* lithium gallium ditelluride (LiGaTe₂) (space group P4₁2₁2, No. 92): r²SCAN+D4 density 4.46 g/cm³, energy above competing phases 52 meV/atom
* VRbN₂ (space group I4̄2d, No. 122): DFT-PBE density 3.88 g/cm³, cohesive energy 4.93 eV/atom
* Ir₄RhOs₄ (space group I4/mmm, No. 139): DFT-PBE density 20.96 g/cm³, energy above competing phases 26 meV/atom, cohesive energy 7.62 eV/atom, states at Fermi level 0.80 per eV per atom
* Li3BiSeI4 (space group P-3m1): r²SCAN+D4 density 4.58 g/cm³
* Hg₂AgBr₅ (space group Cm, No. 8): r²SCAN+rVV10 density 6.26 g/cm³, energy above competing phases 36 meV/atom, cohesive energy 1.99 eV/atom
* strontium hydroxide fluoride (Sr(OH)F) (space group P3m1, No. 156): r²SCAN+rVV10 density 3.34 g/cm³, cohesive energy 4.75 eV/atom
* CuKSe₄ (space group P2₁2₁2₁, No. 19): DFT-r2SCAN density 4.40 g/cm³, energy above competing phases 1 meV/atom, cohesive energy 2.96 eV/atom
* HfIr (space group Pnma): DFT-PBE density 16.86 g/cm³, energy above competing phases 37 meV/atom, cohesive energy 7.78 eV/atom, states at Fermi level 0.48 per eV per atom